Computed values

GGA-PBE gives CsAl2F7 in R-3m a formation energy of -3.31 eV per atom.
r²SCAN gives Sr4FeIrO8 in Cmmm, no. 65 a formation energy of -2.37 eV per atom.
r2SCAN+rVV10 gives Sr(OH)F in Cm, no. 8 a volume of 11.9 Å³ per atom.
r2SCAN+rVV10 gives Cs2CaScBr6 in R3m a formation energy of -2.09 eV per atom.